DFT results

BaSn2Te3 [P-3m1], P-3m1-type order, 17% pairs of dissimilar atoms | DFT (LDA) (remark: doubtful: it includes the strain energy of another functional's geometry) | energy measured from that of the P-3m1 ordering with an unlike-pair fraction of 33%: -12.59 meV per atom
Sn3SeTe2 [P-3m1], P-3m1 order with 17% unlike pairs | DFT-r2SCAN | energy measured from that of the P-3m1 ordering with an unlike-pair fraction of 33%: 0.559 meV per atom
Pb3S2Te [P-3m1], P-3m1-type order, 17% pairs of dissimilar atoms | mBEEF (remark: doubtful: it includes the strain energy of another functional's geometry) | energy measured from that of the P-3m1 ordering with an unlike-pair fraction of 33%: -1.183 meV per atom
Sr2MgTe3 [P-3m1], P3m1 order with 33% unlike pairs | DFT-r2SCAN | energy measured from that of the P-3m1 ordering with an unlike-pair fraction of 33%: -0.001 meV per atom